1. Br2La2OS in Pmc21: r²SCAN+rVV10 in-plane electron mass 0.76 m_e, density of states effective mass for electrons 1.3 m_e, effective density of states at the conduction band edge at 300 K 3.9e+19 cm^-3, energy difference between the first and second conduction bands 0.69 eV, m_h 3.6 m_e, m_h* (∥ layers) 4.5 m_e
2. CsH4NO in C2/m: r²SCAN+rVV10 in-plane electron mass 0.48 m_e, density of states effective mass for electrons 0.45 m_e, effective density of states at the conduction band edge at 300 K 7.5e+18 cm^-3, energy difference between the first and second conduction bands 1.94 eV, m_h 10 m_e, m_h* (∥ layers) 9.6 m_e
3. AgCl5In in C2/c: r²SCAN+rVV10 in-plane electron mass 16 m_e, density of states effective mass for electrons 8.5 m_e, effective density of states at the conduction band edge at 300 K 6.2e+20 cm^-3, separation between the lowest conduction band and the next one of the same spin 2.81 eV, m_h 12 m_e, m_h* (∥ layers) 22 m_e
4. GdPSeS3 in P-1: r²SCAN+rVV10 in-plane electron mass 0.89 m_e, density of states effective mass for electrons 2.1 m_e, effective density of states at the conduction band edge at 300 K 7.8e+19 cm^-3, separation between the lowest conduction band and the next one of the same spin 0.24 eV, m_h 1.5 m_e, m_h* (∥ layers) 1.4 m_e
5. Sr(OH)I·4H2O in P-1: r²SCAN+rVV10 in-plane electron mass 0.38 m_e, density of states effective mass for electrons 0.41 m_e, effective density of states at the conduction band edge at 300 K 6.7e+18 cm^-3, energy difference between the first and second conduction bands 1.64 eV, m_h 2.0 m_e, m_h* (∥ layers) 1.4 m_e
6. NH4CdPO4·H2O in Pnma: r²SCAN+rVV10 in-plane electron mass 0.48 m_e, density of states effective mass for electrons 0.50 m_e, effective density of states at the conduction band edge at 300 K 8.9e+18 cm^-3, energy difference between the first and second conduction bands 0.22 eV, m_h 3.4 m_e, m_h* (∥ layers) 2.3 m_e
7. Sr(OH)2·H2O in Pmc21: r²SCAN+rVV10 in-plane electron mass 0.50 m_e, density of states effective mass for electrons 0.50 m_e, effective density of states at the conduction band edge at 300 K 8.9e+18 cm^-3, energy difference between the first and second conduction bands 1.81 eV, m_h 3.9 m_e, m_h* (∥ layers) 2.7 m_e
8. GaHTe in Cm: r²SCAN+rVV10 in-plane electron mass 0.27 m_e, density of states effective mass for electrons 0.93 m_e, effective density of states at the conduction band edge at 300 K 2.3e+19 cm^-3, energy difference between the first and second conduction bands 0.42 eV, m_h 2.0 m_e, m_h* (∥ layers) 2.2 m_e
9. AsPaS4 in C2: r²SCAN+rVV10 in-plane electron mass 2.6 m_e, density of states effective mass for electrons 7.3 m_e, effective density of states at the conduction band edge at 300 K 5e+20 cm^-3, energy difference between the first and second conduction bands 0.06 eV, m_h 0.86 m_e, m_h* (∥ layers) 0.63 m_e
10. AgAuCl6 in C2/m: r²SCAN+rVV10 in-plane electron mass 0.44 m_e, density of states effective mass for electrons 3.0 m_e, effective density of states at the conduction band edge at 300 K 1.3e+20 cm^-3, energy difference between the first and second conduction bands 0.29 eV, m_h 1.7 m_e, m_h* (∥ layers) 1.2 m_e
11. I4NbORb in C2: r²SCAN+rVV10 in-plane electron mass 1.4 m_e, density of states effective mass for electrons 2.6 m_e, effective density of states at the conduction band edge at 300 K 1e+20 cm^-3, energy difference between the first and second conduction bands 0.97 eV, m_h 1.1 m_e, m_h* (∥ layers) 0.82 m_e
12. O5Pb3S in Cmc21: r²SCAN+rVV10 in-plane electron mass 1.4 m_e, density of states effective mass for electrons 1.4 m_e, effective density of states at the conduction band edge at 300 K 4.3e+19 cm^-3, energy difference between the first and second conduction bands 0.00 eV, m_h 4.1 m_e, m_h* (∥ layers) 2.9 m_e
13. BiBr4Gd3O4 in Amm2: r²SCAN+rVV10 in-plane electron mass 7.0 m_e, density of states effective mass for electrons 7.9 m_e, effective density of states at the conduction band edge at 300 K 5.6e+20 cm^-3, separation between the lowest conduction band and the next one of the same spin 0.01 eV, m_h 2.9 m_e, m_h* (∥ layers) 2.1 m_e
14. CrF4In in C2/m: r²SCAN+U+rVV10 in-plane electron mass 9.4 m_e, density of states effective mass for electrons 6.9 m_e, effective density of states at the conduction band edge at 300 K 4.6e+20 cm^-3, separation between the lowest conduction band and the next one of the same spin 0.00 eV, exchange splitting between the conduction band minima of the two spin channels 0.64 eV, m_h 0.60 m_e
15. F2O4PU in Pmmn: r²SCAN+rVV10 in-plane electron mass 20 m_e, density of states effective mass for electrons 16 m_e, effective density of states at the conduction band edge at 300 K 1.7e+21 cm^-3, separation between the lowest conduction band and the next one of the same spin 0.00 eV, valence-band density-of-states effective mass 39 m_e, effective valence band density of states (300 K) 6.1e+21 cm^-3
16. O8PuSrTe2 in C2/m: r²SCAN+rVV10 in-plane electron mass 4.8 m_e, density of states effective mass for electrons 8.7 m_e, effective density of states at the conduction band edge at 300 K 6.4e+20 cm^-3, separation between the lowest conduction band and the next one of the same spin 0.14 eV, exchange splitting between the conduction band minima of the two spin channels 0.44 eV, m_h 17 m_e
17. AsRhS4 in C2/m: r²SCAN+rVV10 in-plane electron mass 0.40 m_e, density of states effective mass for electrons 0.78 m_e, effective density of states at the conduction band edge at 300 K 1.7e+19 cm^-3, energy difference between the first and second conduction bands 1.21 eV, m_h 1.4 m_e, m_h* (∥ layers) 1.3 m_e
18. ZnIn2TeS3 in P2/m: r²SCAN+rVV10 in-plane electron mass 0.24 m_e, density of states effective mass for electrons 0.23 m_e, effective density of states at the conduction band edge at 300 K 2.8e+18 cm^-3, energy difference between the first and second conduction bands 0.09 eV, m_h 0.49 m_e, m_h* (∥ layers) 0.32 m_e
19. AgBr2Cu in Cm: r²SCAN+rVV10 in-plane electron mass 0.42 m_e, density of states effective mass for electrons 0.37 m_e, effective density of states at the conduction band edge at 300 K 5.7e+18 cm^-3, energy difference between the first and second conduction bands 2.35 eV, m_h 1.7 m_e, m_h* (∥ layers) 1.3 m_e
20. TlSbO2 in C2/c: r²SCAN+rVV10 in-plane electron mass 0.33 m_e, density of states effective mass for electrons 0.38 m_e, effective density of states at the conduction band edge at 300 K 6e+18 cm^-3, energy difference between the first and second conduction bands 0.34 eV, m_h 1.1 m_e, m_h* (∥ layers) 1.3 m_e
21. Br6NdU in Amm2: r²SCAN+rVV10 in-plane electron mass 0.67 m_e, density of states effective mass for electrons 0.53 m_e, effective density of states at the conduction band edge at 300 K 9.6e+18 cm^-3, separation between the lowest conduction band and the next one of the same spin 0.29 eV, exchange splitting between the conduction band minima of the two spin channels 0.15 eV, m_h 2.1 m_e
22. lithium rhodanide in Pnma: DFT-r2SCAN in-plane electron mass 1.7 m_e, density of states effective mass for electrons 8.0 m_e, effective density of states at the conduction band edge at 300 K 5.7e+20 cm^-3, energy difference between the first and second conduction bands 0.00 eV, m_h 1.3 m_e, m_h* (∥ layers) 0.92 m_e
23. Fe2(TeO3)Cl2 in P21/m: r²SCAN+U+rVV10 in-plane electron mass 1.8 m_e, density of states effective mass for electrons 1.9 m_e, effective density of states at the conduction band edge at 300 K 6.6e+19 cm^-3, separation between the lowest conduction band and the next one of the same spin 0.29 eV, m_h 8.5 m_e, m_h* (∥ layers) 18 m_e
24. CrF3Ga in P-1: r²SCAN+U+rVV10 in-plane electron mass 0.40 m_e, density of states effective mass for electrons 2.5 m_e, effective density of states at the conduction band edge at 300 K 9.7e+19 cm^-3, separation between the lowest conduction band and the next one of the same spin 0.47 eV, m_h 0.56 m_e, m_h* (∥ layers) 0.39 m_e